compound, system, theory, remark, mean internuclear distance r of the bonds taking part in the stretch [Å]
α-cristobalite SiO2(101) surface with 4.9 single silanol groups per nm², "band of the antisymmetric C-H stretch of CH2 bonded to C and Mo (mixed with the antisymmetric C-H stretch of CH3 bonded to C; one mode per cell) at the reacting site after the step O-MoCl4* + AlEt3 → O-MoEtCl3* + AlEt2Cl (earlier: MoCl5 binds at O-H and loses Cl as HCl), cell covering 1.6 square nanometres", PBEsol, another conformer than in r2SCAN+rVV10; the product may have lower forms, 1.104